Calculated properties

r2SCAN + T-matrix and Boltzmann transport predicts that a W-for-Ga substitution in alpha-Ga2O3 (defects of charge +3, no scattering by free electrons or holes, mean over crystal directions) (remark: this method missed its lab check on dopants that give free carriers; the defect's scattering is probably a little low) has a phonon thermal conductivity at room temperature and a defect density of 1 × 10¹⁷ cm⁻³ of 16.3 W/mK, a 300 K lattice thermal conductivity at a defect density of 1E18 cm-3 of 16.3 W/mK, a phonon thermal conductivity at room temperature and a defect density of 1 × 10¹⁹ cm⁻³ of 15.6 W/mK, a lattice thermal conductivity at room temperature for a defect concentration of 1 × 10²⁰ cm⁻³ of 12.3 W/mK and a phonon heat conductivity for 1 × 10²¹ defects per cubic centimeter at room temperature of 6.41 W/mK. r2SCAN+rVV10 predicts that zinc blende GaN with Mg on 16.7% of the cation sites and Sn on 16.7% of the cation sites (stress-free, one quasi-random Ga32Mg8Sn8N48 cell) has an effective coordination number (ECN) of Ga of 4.0, an average bond length of Ga of 1.954 Å, an effective coordination number (ECN) of Sn of 4.0, an average bond length of Sn of 2.058 Å, an effective coordination number (ECN) of Mg of 4.0 and an average bond length of Mg of 2.053 Å. r2SCAN with HSE06 band edges predicts that vanadium (V, which isn't a vacancy) on Ga's site in zinc-blende GaP in F-43m (in the growth that favours it most, with chemical potentials relative to the elements of -1.72 eV for V and -0.93 eV for Ga) (remark: not converged with the cell's size; not checked against measurements) has a defect formation energy at the valence band maximum (q = +1) of 1.44 eV. DFT (r2SCAN) predicts that an O atom (bonded to 3 Ga; 3.14 Å from the defect) at an O vacancy with two H 4.0 and 5.8 Å away (charge +2; as one H on metal and a hydroxyl; the missing O was bonded to 3 Ga; the metals nearest to the vacant site are Ga at 2.1 Å, Ga at 2.2 Å, Ga at 2.6 Å, Ga at 2.8 Å and Ga at 3.0 Å) in amorphous In-Ga oxide (In:Ga = 1:5) (remark: not checked against measurements; a learned potential made the glass; includes a lasting rearrangement of the glass; without the cell's charged background, about 0.2 eV higher per unit of positive charge; with the core hole its sign may differ) has an O 1s binding energy shift in the initial-state approximation, relative to the O mean in the pristine film of 0.22 eV and an initial-state contribution to the O 1s binding energy shift, referenced to the same atom with no defect present of 0.12 eV. harmonic transition-state theory on optB88-vdW//rev-vdW-DF2 gives the reaction Si2H6* → 2 SiH3* on Mo(321) precovered with 10.8 F per nm² (1.11 nm² cell) (remark: the same calculation in rev-vdW-DF2 missed its lab check on clean surfaces' barriers; the layer rearranges into a higher form than its reference, and a lower one may exist; the barrier may be too low, as DFT didn't follow the whole path) a log10 of the reverse rate constant in s⁻¹ at 300 °C, per site at unit coverages of 2.7 and a log10 γ (reaction probability per gas-phase collision with the surface, no blocking by the layer, 300 °C) of -3.2. PW6B95-D3(BJ)//ωB97X-D3(BJ) predicts that the gas-phase ligand exchange InF3 + SiCl(CH3)3 → InClF2 + SiF(CH3)3 (remark: not checked against measurements) has a molar reaction enthalpy ΔrH at T = 298 K of -102.2 kJ mol⁻¹. RPBE//rev-vdW-DF2 gives Ni(CH2CHCH2)2* → Ni(CH2CHCH2)(CH2CHCH)* + H* on the Ni-terminated (100) surface of δ-Ni2Si (b < a < c setting) with 2.9 N(CH3)2/nm² preadsorbed (1.05 nm² of surface per periodic cell) (remark: the layer rearranges into a higher form than its reference, and a lower one may exist; it binds differently on the clean surface) a ΔEa,app (covered − clean), with gas-phase reference states of 2.36 eV. B3LYP-D4/C-PCM predicts that the second transition state in the aqueous cleavage of the Si-O bond of Si(OH)2F-OSi(OH)3 (a cluster model of SiO2) by H3PO4 (6 further explicit waters, etchant at 1 mol/L, associative path; at this point: H transfer) has a distance between the central Si and the leaving O of 1.853 Å and a magnitude of the imaginary vibrational frequency of 373 cm-1. PBEsol on r2SCAN+rVV10 geometries predicts that a polar Pca2_1 Hf0.5Zr0.5O2(001) slab between the O faces of two IrO2(100) electrodes shorted together (8 cation planes thick, ordered alloy, rutile IrO2 strained to fit the film, abrupt single-domain model, polarization counted from cubic fluorite, with 1/2 O removed for each outermost cation at its top interface, polarized toward the top interface) (remark: not checked against measurements; an electrode reconstructed; the film became distorted at an interface; the reference film became distorted at an interface) has a Δ(E_CBM − EF) at the top interface relative to the stoichiometric termination of -0.01 eV. TASK gives Al on Si's site near the interface of SiO2 on the polar faces of 4H-SiC (1.3 Å into the amorphous SiO2 from interface 2, the C face, (000-1), of 4H-SiC against SiO2, at a site bonded to 1 C + 3 O) (remark: one site in one model; one charge is only metastable; the same calculation in HSE06 missed its lab check) a defect level (+1/0) above EV of 4H-SiC of -0.69 eV. LAK on r2SCAN geometries predicts that an O atom (bonded to 4 In at 2.15 to 2.26 Å) in amorphous In-Ga-Zn oxide (In:Ga:Zn = 10:1:1) (defect-free, quenched sample 5) (remark: such values missed their lab check; a learned potential made the glass) has a nuclear quadrupole coupling constant C_Q of ¹⁷O of -1.33 MHz. HSE06 on r2SCAN geometries predicts that the recoil ejection of C from the surface of Si–H-terminated 4H-SiC(0001) (one H on each outermost Si) (0.98 nm² cell at 0 K, C with 4 C-Si bonds to the surface lying 2.10 Å below the highest atom, kick at 50° from the outward normal and a random open azimuth) (remark: not checked against measurements) has a rigid dissociation energy for loss of neutral C (no atoms relaxed) of 13.40 eV. binary-encounter-Bethe (BEB) theory on G0W0 levels//ωB97X-D3(BJ) gives gaseous SiI2 (name: diiodosilylene) (remark: not checked against measurements) an electron energy E_max at peak ionization cross section of 51 eV. BEEF-vdW on rescaled rev-vdW-DF2 geometries gives outward N diffusion at Rh(100) (most weakly bound atom of a 5.2 atoms/nm² N adlayer (3 per cell), the rest remaining adsorbed, from its most stable site at a depth of 2.15–4.3 Å to its most stable subsurface site within 2.15 Å of the surface) (remark: not checked against measurements) an overall ΔE‡ (no ZPE correction) of 1.04 eV. hybrid DFT (HSE06) gives V_Ga close to the coherent Al0.25Ga0.75N/GaN(0001) heterointerface, Al0.25Ga0.75N strained to GaN (Al0.25Ga0.75N side of interface 2, which is the N-polar (000-1) face of GaN, 3.5 Å in, 4 N nearest neighbours) (remark: one site in one model; the defect moves or rebonds away from this site) a total spin moment in charge state +2 of 1 Bohr magnetons, a smallest N-N interatomic distance across the vacant site (charge state +2) of 1.43 Å and a largest atomic Hirshfeld spin population, on N, charge state +2 of 0.59 Bohr magnetons. hybrid DFT (HSE06) predicts that a Pd-for-Ti substitution in rutile TiO2 (charge +1, spin 1/2, about C1 symmetry, nucleus: Ti with 6 O at 1.82 to 2.19 Å, 2.19 Å from the atom with the most spin) (remark: a lower, rearranged state exists) has an atomic spin population (Voronoi partitioning) of -0.016 electrons, a local s-channel spin population (PAW-sphere projection) of -0.001 electrons, a local p-channel spin population (PAW-sphere projection) of -0.002 electrons and an integrated d spin density inside the atomic PAW sphere of -0.015 electrons.